Computed values

We ran HSE06 on Ca on Y's site in cubic Y2O3 (Ia-3) (in its lowest form at each charge) (remark: not checked against measurements) and found that its relaxation volume in charge state -1 with the Fermi level at the valence band maximum is 3.2 Å^3, its relaxation volume for q = -1, EF at the CBM is -1.4 Å^3, its slope of defect formation energy vs. (001) biaxial tensile strain, charge state -1, Fermi level at VBM is -31 meV/%, its lowest slope of formation energy vs. tensile strain among defect orientations, uniaxial stress along [110], charge -1, Fermi level at the valence band maximum is -16 meV/% and its maximum strain derivative of the defect formation energy over orientations, uniaxial tension along [110], charge state -1, Fermi level at the VBM is -8 meV/%.

When Sr replacing La in rhombohedral LaAlO₃ (in its lowest form at each charge) is calculated with DD-r²SCAN (remark: rough, as the host's stress is far from linear; not checked against measurements), the relaxation volume in charge state -1 with the Fermi level at the valence band maximum is 0.1 Å^3, the relaxation volume for q = -1, EF at the CBM is 1.4 Å^3, the slope of defect formation energy vs. (001) biaxial tensile strain, charge state -1, Fermi level at VBM is 13 meV/% and the ∂E_form/∂ε for [100] uniaxial loading with free lateral relaxation, tensile strain positive, charge -1, Fermi energy at the VBM is 3 meV/%.